Q: What does HSE06 ΔSCF on r2SCAN+rVV10 geometries give for a surface Zn atom (bonded to 4 O; 1.3 Å below the adsorbate-free surface's top heavy atom; one of 2 alike) beside intact adsorbed NH3 on hydroxylated w-ZnO(0001) with a bridging OH coverage of 5.6 nm⁻² (surface coverage 0.92 nm⁻²) (remark: the slab has an unscreened polarization field; the slab's own field lowers the top's lines by roughly 0.2 eV against the substrate's; its calibration, in a metal, may not carry over; a bond of the surface opens)?
A: The Zn 2p3/2 core ionization energy (relative to the vacuum level of the surface with no adsorbate, calibrated using one experimental peak) is 1024.53 eV.